DFT results

Cd2HgZnSe4 [Cm], -0.8% biaxial strain in the (001) plane | r²SCAN | min. optical phonon freq. at Γ (imag. as negative): 21.73 cm^-1